According to r2SCAN meta-GGA, an H atom (neighbours Ga at 1.57 Å (which has 3 O); nearest O at 2.75 and 2.95 Å) at an O vacancy holding two H (charge +2; as one H on metal and a hydroxyl; the missing O was bonded to 1 Ga and 2 Zn; nearest metals Ga at 1.8 Å, Zn at 2.5 Å, Zn at 2.8 Å, In at 3.1 Å and Ga at 3.7 Å) in InGaZnO₄ (amorphous, low density, 4.75 g/cm³) (remark: such values missed their lab check, which had only other elements; a learned potential made the glass) has a ²H quadrupole coupling constant C_Q of 0.072 MHz and an electric field gradient asymmetry parameter of 0.02.
At the HSE06 on r2SCAN geometries level, an H atom (of a hydroxyl; nearest O at 0.969 and 2.54 Å; its O has Ga at 1.99 Å (which has 4 O), Zn at 2.03 Å (4 O), Zn at 2.15 Å (4 O)) at interstitial H (charge +1; as a hydroxyl; nearest metals Ga at 2.4 Å, Zn at 2.4 Å, Zn at 2.6 Å, Ga at 3.2 Å and Zn at 3.4 Å) in amorphous In-Ga-Zn oxide (In:Ga:Zn = 1:3:6) (remark: such values missed their lab check, which had only other elements; a learned potential made the glass) shows a ²H quadrupole coupling constant C_Q of 0.295 MHz and an electric field gradient asymmetry parameter of 0.03.
At the LAK on r2SCAN geometries level, an H atom (neighbours Zn at 1.63 Å (which has 3 O), Zn at 1.67 Å (3 O); nearest O at 2.41 and 2.85 Å) at an O vacancy holding one H (charge -1; as H on metal; the missing O was bonded to 1 Ga and 2 Zn; nearest metals Zn at 1.6 Å, Zn at 1.7 Å, Zn at 2.1 Å, Zn at 2.2 Å and Zn at 3.3 Å) in amorphous In-Ga-Zn oxide (In:Ga:Zn = 1:1:4) (remark: such values missed their lab check, which had only other elements; a learned potential made the glass; it may ionize in a larger cell; metals trap two of the electrons, and in HSE06 such forms are almost never as stable as charge +1; includes a lasting rearrangement of the glass) shows a ²H quadrupole coupling constant C_Q of 0.081 MHz and an electric field gradient asymmetry parameter of 0.20.
At the LAK on r2SCAN geometries level, an H atom (neighbours In at 1.96 Å (which has 5 O), In at 2.01 Å (5 O), In at 2.39 Å (5 O); nearest O at 2.57 and 2.76 Å) at an O vacancy holding two H (charge +2; as one H on metal and a hydroxyl; the missing O was bonded to 4 In; nearest metals In at 2.0 Å, In at 2.1 Å, In at 2.4 Å, In at 2.6 Å and In at 3.5 Å) in amorphous ternary oxide containing indium and zinc in a mole ratio of 1 to 1 (remark: such values missed their lab check, which had only other elements; a learned potential made the glass) shows a ²H quadrupole coupling constant C_Q of 0.047 MHz and an electric field gradient asymmetry parameter of 0.34.
According to r2SCAN meta-GGA, an H atom (neighbours Ga at 1.68 Å (which has 4 O), In at 1.74 Å (5 O); nearest O at 2.27 and 2.39 Å) at interstitial H (charge -1; as H on metal; nearest metals Ga at 1.7 Å, In at 1.7 Å, Ga at 2.6 Å, In at 2.9 Å and In at 3.4 Å) in amorphous ternary oxide containing indium and gallium in a mole ratio of 3 to 1 (remark: such values missed their lab check, which had only other elements; a learned potential made the glass; usually not the lowest form at this charge; includes a lasting rearrangement of the glass) has a ²H quadrupole coupling constant C_Q of 0.110 MHz and an electric field gradient asymmetry parameter of 0.05.